Calculated properties

Calculations on ScHf2Ir2PtSnBiTe (Imm2) with HSE06 yield a calculated band gap of 0.41 eV.
With r2SCAN, we obtain for GdAu3O6 (P6_3mc) a volume of 14.4 Å³ per atom.
Calculations on K13Na2Te (P-3m1) with r2SCAN yield a calculated band gap of 0.00 eV.
With r2SCAN+rVV10, we obtain for KTlTe (Pnma) a volume of 36.1 Å³ per atom.